{"formula": "zinc-blende boron arsenide", "case": "Mo interstitial (Mo(i)), uncharged", "xc": "r2SCAN", "minimum molybdenum–boron separation r_min [Å]": 2.14, "bond-stretching force constant k between Mo and its nearest B neighbor [eV/Å²]": 6.1, "Mo–B distance (2nd to 4th nearest B atoms) [Å]": 2.16, "radial force constant kr between Mo and each of the 2nd to 4th closest neighbouring B atoms [eV/Å²]": 6.1, "d(Mo–As) for the 6 closest As atoms [Å]": 2.56, "Mo–As stretching force constant for the 6 nearest As neighbors [eV/Å²]": 8.8}